DFT results

Task: estimate the DD-RSH-CAM result for Ce on Al's site in rhombohedral LaAlO3 in R-3c (remark: less sure for a partly filled d or f shell; r2SCAN misplaces the host's 4f levels; the host's gap may be too wide; not checked against measurements).
Answer: donor level (1+/0) above Ev 5.05 eV and donor level (1+/0) below Ec 1.37 eV

Q: What does PBE0-D3(BJ) on r2SCAN+rVV10 geometries give for the reaction P=O + H2 → P(H)-OH of one molecule with one P=O bond in borophosphosilicate glass with three B and two P to 14 Si (modelled as Si28B6P4O75) (mean over 3 typical bonds) (remark: barely checked against measurements; the glass is a bond-switching model; probably about 0.2 eV too low, to judge by coupled cluster on molecules)?
A: The energy of the transition state with respect to the separated reactants (free molecule and glass) is 2.13 eV and the barrier to reaction from the molecule's energetically most favourable state beside the bond is 2.12 eV.